Q: What does HISS give for AlTi₄ in I4/m, No. 87 (cell parameters taken from Zr₄Al)?
A: The net magnetic moment μ is 1.0 μB per atom.